| Compound | System | Method | Remark | Result |
|---|---|---|---|---|
| InGaZnO4 (amorphous, quench rate = 270 K/ps) | Ga atom (neighbours O at 1.82, 1.84, 1.86, 2.02 and 2.24 Å; nearest metal Zn at 2.99 Å; 2.67 Å from the defect) at interstitial H (charge +1; as a hydroxyl; nearest metals Zn at 2.6 Å, Ga at 2.7 Å, In at 2.7 Å, Zn at 2.7 Å and Zn at 2.8 Å) | r2SCAN | such values missed their lab check; a learned potential made the glass | ⁷¹Ga C_Q -28.1 MHz; quadrupolar asymmetry 0.71 |
| a-In-Ga-O (cation ratio In:Ga = 1:5) | Ga atom (bonded to 4 O; 3.74 Å from the defect) at an O vacancy holding one H (charge -1; as H on metal; the missing O was bonded to 3 Ga; nearest metals Ga at 2.1 Å, Ga at 2.2 Å, Ga at 2.3 Å, Ga at 3.1 Å and Ga at 3.7 Å) | LAK on r2SCAN geometries | such values missed their lab check; a learned potential made the glass; metals trap two of the electrons, and in HSE06 such forms are almost never as stable as charge +1; includes a lasting rearrangement of the glass | ⁷¹Ga C_Q -11.8 MHz |
| amorphous form of Ga2O3 | Ga atom (bonded to 5 O; to 4 O without the defect; 3.75 Å from the defect) at interstitial H (charge +1; as a hydroxyl; nearest metals Ga at 2.4 Å, Ga at 2.5 Å, Ga at 2.5 Å, Ga at 2.7 Å and Ga at 2.8 Å) | r2SCAN | such values missed their lab check; a learned potential made the glass | ⁷¹Ga C_Q 12.2 MHz; quadrupolar asymmetry 0.48 |
| amorphous mixed oxide of indium, gallium and zinc in the atomic proportions 10:1:1 | Ga atom (bonded to 4 O; 2.85 Å from the defect) at interstitial H (charge -1; as a hydroxyl; nearest metals In at 2.5 Å, In at 2.8 Å, In at 2.8 Å, Ga at 2.8 Å and Zn at 2.9 Å) | LAK on r2SCAN geometries | such values missed their lab check; a learned potential made the glass; it may ionize in a larger cell; metals trap two of the electrons, and in HSE06 such forms are almost never as stable as charge +1; includes a lasting rearrangement of the glass; the sign means little, as η is near 1 | ⁷¹Ga C_Q -21.7 MHz |